DFT results

TiRu4Sn3 [I4/mmm]
functional: r2SCAN
worst-axis resistivity scaling figure of merit ρ0 × λ: 77.7 ×10⁻¹⁶ Ω m²

BiBr2F [Immm]
functional: r2SCAN shifted to the HSE06 gap with spin–orbit coupling
na(589 nm): 2.79
refractive index at 589 nm for light polarized along b: 1.96
refractive index at 589 nm for light polarized along c: 2.60

ZnIrNbO6 [P42nm]
functional: r2SCAN
spacing between the uppermost valence band and the next one of like spin: 0.21 eV

Ba2MgZrSe5 [Cmc21]
functional: r2SCAN+rVV10
electron mass parallel to the a-axis: 0.24 m_e
electron effective mass along c: 1.2 m_e
electron effective mass along b: 8.0 m_e